Simulation summary

We ran RPBE//rev-vdW-DF2 on the reaction BH3* → BH2* + H* on Mo(110) precovered with 1.7 (CH3)3CN per nm² (1.75 nm² cell) (remark: not checked against measurements) and found that its Δ_rE for separately adsorbed species is -0.29 eV.
We ran r2SCAN+rVV10//rev-vdW-DF2 on the reaction Ru(hfac)(CO)2* → Ru(hfac)(CO)* + CO* on Ru(0001) (hfac: hexafluoroacetylacetonate) (remark: this method puts whole depositions too far uphill) and found that its Δ_rE for separately adsorbed species is 0.12 eV.